Formula  Space group  Case  Functional  Theoretical E_g [eV]
BaN₂ (barium pernitride)  C2/c  -1.2% uniaxial strain along [100]  r2SCAN meta-GGA  0.00
CdNiPd₂  Pmm2  no spin  LDA+SOC  0.00
BiScSe₂Te  R3m  -  GW (G₀W₀@PBEsol)  1.86
AgSScTe  P1  -  HSE06 hybrid DFT  1.93
HfSnO4  P21212  -  GGA-PBE  3.15
PtS₃SeSn  -  two-dimensional crystal, +1.5% uniaxial strain along a shortest lattice vector  GGA-PBE  1.28
Ag₂GeO₄Pb  P3̄m1  at 4 GPa  GGA-PBE  0.00
Ge3N4  I-43d  -2.25% biaxial strain in the (110) plane  HSE06@PBE  3.23
As₄BaFe₄K  C2/m  -  RPBE  0.00
Co4GeSi3  R3  +2.25% shear strain between [11-20] and [0001]  GGA-PBE  0.00
AlGaIn₄Se₃Te₃  -  two-dimensional crystal, -1.5% biaxial strain in its plane  GGA-PBEsol  1.87
Al₅As₅In₂P₂  R3m  -  GGA-PBEsol  0.67